Computed values

DFT-r2SCAN gives a Zn atom (bonded to 4 O; 2.47 Å from the defect) at interstitial H (charge +1; as a hydroxyl; nearest metals Ga at 2.4 Å, Ga at 2.5 Å, Zn at 2.5 Å, Ga at 2.6 Å and Ga at 3.4 Å) in amorphous gallium zinc oxide with an atomic Ga:Zn ratio of 2:1 (remark: such values missed their lab check; a learned potential made the glass; includes a lasting rearrangement of the glass) a ⁶⁷Zn NMR quadrupolar coupling parameter C_Q of -16.9 MHz and an electric-field-gradient (EFG) asymmetry η of 0.53.